Task: estimate the RPBE ΔSCF on r²SCAN+rVV10 geometries result for a surface Mo atom (bonded to 10 Mo, and to C of the adsorbate; level with the adsorbate-free surface's top heavy atom; one of 2 alike) beside the adsorbed product of the step ZnEt2 → ZnEt* + Et* on Mo(110) (clean surface) (coverage 0.89 per nm²) (remark: its lab check passed, but had no case like this; the product may have lower forms).
Answer: Mo 3d5/2 core-level binding energy (CLBE, Fermi-level reference, aligned to one measured peak) 227.73 eV and EB(Mo 3d5/2) − EB(substrate Mo 3d5/2) -0.17 eV